Computed values

TlSc3(BO3)4 in R32 by r2SCAN with spin–orbit coupling => hole-band spin splitting 10 meV, VB spin-splitting coefficient α 0.05 eV Å, conduction-band spin splitting 0.00 meV
K2LaAtO6 in Fm-3m by r2SCAN with spin–orbit coupling => hole-band spin splitting 0.00 meV, VB spin-splitting coefficient α 0.00 eV Å, conduction-band spin splitting 0.00 meV, spin-splitting strength α in the conduction band 0.00 eV Å